Computed values

With r2SCAN, we obtain for Al (Pm$\bar{3}$n) a mean Bader atomic volume of aluminum of 16.3 Å^3.